First-principles data

one copper adatom on a 1×1 commensurate niobium overlayer two atomic layers thick on Mo(110) by r2SCAN+rVV10 (remark: the added element's arrangement is assumed) → d_min(adatom–Nb) at the lowest-energy adsorption site 2.57 Å, vertical adatom height in the most favourable adsorption site, referenced to the clean surface's outermost atom 1.99 Å, Bader partial charge at the energetically preferred site -0.41 e, absolute Hirshfeld spin moment of the adatom at its most stable site 0.00 μB
single Nb adatom on a monolayer of Nb adopting the in-plane lattice of W(110) by r2SCAN+rVV10 (remark: the added element's arrangement is assumed) → distance to the closest Nb atom at the transition state for the easiest surface hop 2.56 Å, height above the topmost atom of the clean surface at the saddle point of the lowest-barrier hop 2.06 Å, q_Bader at the saddle point of the easiest hop -0.07 e, absolute Hirshfeld spin moment of the adatom at the saddle point of the easiest hop 1.84 μB